First-principles data

r2SCAN+D3(BJ)-ATM gives a neutral germanium vacancy defect (v_Ge) in Rb2GeCl4Br2 (I4/mmm) (pure-element reservoirs, 36-atom supercell) (remark: doubtful: it includes the strain energy of another functional's geometry) a formation enthalpy of 6.89 eV.
DFT-LDA predicts that a (110)-oriented surface of V8Co (I4/mmm) (thickness t = 18.5 Å) has a vacuum work function of 5.23 eV.
PBEsol+D3(BJ) predicts that Au2CuAgIn4Te8 (Amm2) (remark: doubtful: it includes the strain energy of another functional's geometry) has a mixing energy relative to AuCuIn2Te4 and AuAgIn2Te4 in the I-42m structure of 2.248 meV/atom.
DFT (PBEsol) predicts that a neutral fluorine vacancy defect (v_F) in SrGeF6 (R-3) (simulation box of 32 atoms) has a total magnetization of the cell of 1 μ_B and a maximum atom-resolved spin moment of 0.185 μ_B.